With HSE06, we obtain for a C vacancy near the interface of SiO₂ on the polar faces of 4H-SiC (model 3) (interface 2: SiO₂ on the (0001̄) C-polar face of 4H-SiC, site 5.8 Å into the 4H-SiC, 4 Si neighbours) (remark: one site in one model; this method missed its lab check) an effective correlation energy U for defect charge q = +1 of 0.10 eV, an effective correlation energy U for defect charge q = 0 of 1.25 eV and an effective correlation energy U for defect charge q = -1 of -0.08 eV.
Calculations on interstitial oxygen in amorphous InGaZnO₄ (at a site where it rests at charge 0 as a peroxide ion, with O bonded to Ga at 2.04 Å, Zn at 2.16 Å, In at 2.27 Å, and O bonded to Ga at 2.06 Å, Ga at 2.15 Å, In at 2.42 Å) with HISS (remark: a learned potential made the glass; not checked against measurements, and a related check on crystals missed; a single hole may be bound too weakly; one site in one model; includes a lasting rearrangement of the glass; a lower form of another sort isn't counted) yield a defect correlation energy U_eff of -1.10 eV.
With HSE06, we obtain for interstitial O near the SiO₂/Si(110) interface (d = 4.8 Å from interface 1 into a-SiO₂, bonding: 2 Si (q = 0), 2 Si (q = -2)) (remark: one site in one model; the defect moves or rebonds away from this site; not converged with the cell's size; its depth differs with its charge; this method missed its lab check) an effective correlation energy U for defect charge q = -1 of -1.58 eV.